Calculated properties

Compound & System & Theory & Remark & Zinc-67 quadrupolar coupling C_Q [MHz] \\
\hline
InGaZnO4 with an amorphous structure & Zn atom (bonded to 4 O; 3.54 Å from the defect) at interstitial H (charge -1; as H on metal; nearest metals Zn at 1.6 Å, Ga at 1.7 Å, Zn at 3.0 Å, Zn at 3.2 Å and Ga at 3.3 Å) & HSE06 on r2SCAN geometries & such values missed their lab check; a learned potential made the glass; usually not the lowest form at this charge & -18.7 \\